Simulation summary

| crystal | case | functional | tensile surface stress averaged over directions [N/m] |
|---|---|---|---|
| (111) pyrite-type lead dioxide surface | top layer 3 O, then Pb4O2 | r2SCAN | 3.0 |